| Compound | Symmetry | System | Theory | Result | measured |
|---|---|---|---|---|---|
| Y11RhF36 | P1, triclinic | - | r2SCAN | calculated band gap Eg 2.1 eV | - |
| K5BaTaP4 | Cc, monoclinic | (010) surface | r2SCAN | surface energy σ 0.3 J/m² | - |
| CaZn2Si2 | C2/m, monoclinic | (100) surface | r²SCAN+rVV10 | surface energy σ 0.9 J/m² | - |
| TiIr3Al2 | P4/mmm | - | r2SCAN | ΔHf -1.0 eV atom⁻¹ | - |
| MgCdSn2P4 | I-4, tetragonal | carriers: holes | HSE06 with spin-orbit coupling where it matters, averaged at 300 K, over all directions | direction-averaged hole mass from HSE06 0.58 m₀ | - |
| Ga2S5 | C2/m, monoclinic | (20-1) surface | r²SCAN+rVV10 | surface energy σ 0.1 J/m² | - |
| Sr2HoBiO6 | P21/c, monoclinic | - | r2SCAN | ΔHf -2.7 eV atom⁻¹ | - |
| perovskite CaNbO3 | - | (010) surface | PBEsol | surface energy σ 1.3 J/m² | - |
| Ge3As2Te6 | R-3m, rhombohedral | - | r²SCAN+rVV10 | calculated density 6.32 g/cm3; decomposition energy ΔEd (compound minus competing phases) 34 meV per atom; cohesive energy of the solid 3.04 eV atom⁻¹ | density = 6.29 g/cm³ (trigonal, X-ray density) |
| orthorhombic Sc2Mo3O12 | - | - | HSE06 | calculated smallest valence-to-conduction band separation at the same k-point 5.30 eV; calculated band gap in the presence of spin-orbit coupling 5.22 eV; calculated density 3.03 g/cm3; decomposition energy ΔEd (compound minus competing phases) -120 meV per atom | - |
| Lu2IrAg | Fm-3m, cubic | (211) surface | r²SCAN+rVV10 | work function 3.5 eV | - |
| La3Rh7Pd2 | R-3m | - | r2SCAN | modulus of rigidity (G) 47 GPa; modulus of elasticity 128 GPa | - |
| YCoSn | Pnma | (101) surface | r2SCAN | surface energy σ 1.1 J/m² | - |
| Mn3Co4Ge | I4/mmm, tetragonal | (100) surface | RPBE | surface energy σ 2.0 J/m² | - |
| Cu2GaBSe4 | I-4, tetragonal | face: (1 0 1) | a search for surface states (r²SCAN) | calculated total extent of surface states into the band gap 0.00 eV; calculated extension of filled surface states into the gap from the valence band edge 0.00 eV; calculated extent of unoccupied surface states into the band gap 0.00 eV | - |
| Ag8Ga(BC4N4)7(CN)4 | R3 | no spin | r2SCAN | calculated density 2.00 g/cm3; cohesive energy of the solid 5.51 eV atom⁻¹ | - |